DFT results

* Ti3Nb2Mo (P21/m), (012) surface: r²SCAN surface energy σ 2.31 J/m2
* La$_{3}$HgO$_{2}$ (C2/m), (201) slab: r²SCAN surface energy σ 0.73 J/m2
* 1T-tungsten(IV) sulfide, (0001) slab: r2SCAN+rVV10 surface energy σ 0.22 J/m2
* Pd4Cu3 (C2/m), (401) surface: r²SCAN (remark: perhaps lowered by a distortion) surface energy σ 1.54 J/m2